Simulation summary

MVS gives the (001) surface of Ni8Sb [I4/mmm] (7.2 Å film) a theoretical energy gap of 0.00 eV.

r²SCAN predicts that the (11-20) surface of Ba3SnN [P63/mmc] (11.3 Å film) has a theoretical energy gap of 0.00 eV.

Experimentally, bulk Pd2Bi (B8_1, P63/mmc) has a band gap of 0 eV (a metal, no gap). HSE06 predicts that the (010) facet of Pd2Bi [Cmc21] (18.2 Å thick film) has a theoretical energy gap of 0.00 eV.

HSE06 gives Pd5O8 [F-43m] a theoretical energy gap of 0.76 eV.

HSE12s predicts that KAu3Sn3 [Pmmn] has a theoretical energy gap of 0.00 eV.

r2SCAN+SOC gives the (110) facet of Ti2Mo2Rh [I4/mmm] (6.6 Å thick film) a theoretical energy gap of 0.00 eV.

HSEsol predicts that Y5GeTe4 [I4/m] has a theoretical energy gap of 0.00 eV.

r²SCAN predicts that Sr2MgH6 [P-3m1] has a theoretical energy gap of 3.31 eV.

HSE12s predicts that the (100) facet of Li4OBr2 [I4/mmm] (9.7 Å thick film) has a theoretical energy gap of 5.18 eV.

HSE06 gives Zn4As5P3 [P1] a theoretical energy gap of 1.94 eV.

HISS predicts that the (0001) facet of Au7In6Sb2 [P-3m1] (18.7 Å thick film) has a theoretical energy gap of 0.00 eV.

PBEsol predicts that the (100) facet of CrB-type ScGa (4.0 Å thick film) has a theoretical energy gap of 0.00 eV.